DFT results

With HSE06+SOC, we obtain for ZrI2 (Pmn21) a σa/τ (undoped, 300 K) of 2.5e-05 ×10¹⁸ per Ω m s and a ratio of b-axis electrical conductivity to relaxation time at 300 K without doping of 1.1e-05 ×10¹⁸ per Ω m s.